aluminium nitride, Cr atom occupying an Al lattice site, charge +1, spin 1, about C3v symmetry, nucleus: Al with 4 N at 1.87 to 1.94 Å, 3.07 Å from the atom with the most spin, mean of 3 alike by PBEsol on HSE06 geometries (remark: the isotropic part lacks core polarization) → isotropic component of the aluminum-27 hyperfine interaction 10.0 MHz, ²⁷Al anisotropic hyperfine constant b (A∥ = a + 2b) 1.11 MHz
an N vacancy with added 2 H near the interface of SiO2 on the polar faces of GaN, 1.3 Å into the GaN from interface 1, the Ga face, (0001), of GaN against SiO2 by r2SCAN (remark: one site in one model; a metastable level in HSE06; the same calculation in HSE06 missed its lab check) → (0/-1) charge transition level above the VBM of GaN 1.74 eV
Si- and Ce-codoped o-Hf0.5Zr0.5O2 (Pca2₁), Si at 3.12% and Ce at 3.12% of the cation sublattice, fully relaxed, one Hf15Zr15SiCeO64 special quasirandom structure (SQS), single-domain, x_1 along the long axis and x_3 along P, with P referenced to fluorite by r2SCAN (remark: not checked against measurements) → piezoelectric coefficient e33 -1.18 C/m2, piezoelectric coefficient e31 -1.76 C/m2, piezoelectric coefficient e32 -1.61 C/m2, piezoelectric coefficient e15 -0.20 C/m2, piezoelectric coefficient e24 0.75 C/m2
substitutional nitrogen (N_O) with additional hydrogen near the a-HfO2/a-In3GaZn2O8 heterointerface, 0.5 Å deep in a-In3GaZn2O8, measured from interface 1 by r2SCAN (remark: one site in one model; one charge is only metastable; the glass itself may hold the carrier; the passivant doesn't stay bonded at the defect; the same calculation in HSE06 missed its lab check) → +1/0 CTL referenced to the VBM of amorphous In3GaZn2O8 -0.41 eV
vacancy on the Si site near the SiO2-on-4H-SiC(11-20) interface, site coordinated to 4 C in the 4H-SiC layer, at a distance of 6.8 Å from interface 1 by HSE06 (remark: one site in one model) → net magnetic moment (spin only) in charge state -4 0.00 μ_B, shortest C–C internuclear distance across the vacancy with defect charge q = -4 3.32 angstrom
solution-phase equilibrium C6H4O2²⁻ + [Ge(H2O)4]²⁺ ⇌ [Ge(C6H4O2)(H2O)]⁰ + 3 H2O (solvent: water), ligand, in any protonation state: catecholate by ωB97M-V/SMD//B3LYP-D4 with 12 explicit outer waters (remark: this method missed its lab check; the method's mean absolute error on like measurements is 2.5 log units) → log stability constant (log₁₀ K) at 25 °C 28.7, standard Gibbs free energy of reaction at 25 °C -164.1 kJ/mol
monoclinic zirconium(IV) oxide, defect pair of a Ca atom occupying a Zr lattice site and a Ge atom occupying a Zr lattice site, most stable configuration of each charge state by HSE06 (remark: not checked against measurements) → formation enthalpy change ΔHf of the defect (q = -2, EF = E_VBM) at -1.5% hydrostatic volumetric strain 95 meV, formation enthalpy change ΔHf of the defect (q = -2, EF = E_VBM) at +1.5% hydrostatic volumetric strain -69 meV, strain-induced shift in formation energy under -2% in-plane biaxial strain on (001), q = -2, EF = E_VBM 106 meV, strain-induced shift in formation energy under +2% in-plane biaxial strain on (001), q = -2, EF = E_VBM -111 meV, strain-induced shift in formation energy for charge state q = -2 with EF at the valence band maximum, uniaxial stress along [100], ε = -1% 100 meV, strain-induced shift in formation energy for charge state q = -2 with EF at the valence band maximum, uniaxial stress along [100], ε = +1% -96 meV
a-In-Ga-O (cation ratio In:Ga = 1:5), O atom (bonded to 3 Ga; 3.69 Å from the defect) at an O vacancy with two H 4.0 and 5.8 Å away (charge +2; as one H on metal and a hydroxyl; the missing O was bonded to 3 Ga; the metals nearest to the vacant site are Ga at 2.1 Å, Ga at 2.2 Å, Ga at 2.6 Å, Ga at 2.8 Å and Ga at 3.0 Å) by r2SCAN (remark: such values missed their lab check; a learned potential made the glass; includes a lasting rearrangement of the glass) → ¹⁷O QCC (C_Q) 6.08 MHz, quadrupolar asymmetry parameter ηQ 0.48
O-vacancy defect in a-In-Ga-Zn-O of metal composition In:Ga:Zn = 5:1:6 (atomic), realization no. 2 of the 162-atom cell by HSE06 + transition-state theory with r²SCAN prefactors (remark: a learned potential made the glass; not checked against measurements; corrected for the glass's own relaxation) → log10 D (cm²/s) at 200 °C, EF at the CBM, with trapping in charge state 0 -16.0
underdense amorphous InGaZnO4 of density 5.24 g/cm³, O atom (bonded to 1 In, 1 Ga and 1 Zn; 2.77 Å from the defect) at interstitial H (charge +1; as a hydroxyl; nearest metals Zn at 2.5 Å, Zn at 2.6 Å, Ga at 3.3 Å, Zn at 3.4 Å and In at 3.4 Å) by LAK on r²SCAN geometries (remark: such values missed their lab check; a learned potential made the glass; includes a lasting rearrangement of the glass) → ¹⁷O QCC (C_Q) 5.10 MHz
the reaction COOH* → CO* + OH* on Si-terminated ZrSi2(021) (axes c < a < b) by harmonic transition-state theory on optB88-vdW//rev-vdW-DF2 (remark: the same calculation in rev-vdW-DF2 missed its lab check on barriers; the barrier may be too low, as DFT didn't follow the whole path) → decadic logarithm of the forward rate coefficient in s⁻¹ at 200 °C 7.9, decadic logarithm of the forward rate coefficient in s⁻¹ at 300 °C 9.0, decadic logarithm of the forward rate coefficient in s⁻¹ at 400 °C 9.9, log10 kb (s⁻¹ per site, unit coverages) at 300 °C 0.7
quartz-type germanium(IV) oxide, Y atom occupying a Ge lattice site, charge +2, spin 3/2, about C1 symmetry, nucleus: Ge with 4 O at 1.74 to 1.79 Å, 1.79 Å from the atom with the most spin by PBEsol on HSE06 geometries (remark: a lower, rearranged state exists; a state with opposed spins is lower; the ground state is unsure) → spin-up minus spin-down electron count in the atom's Voronoi cell -0.011 electrons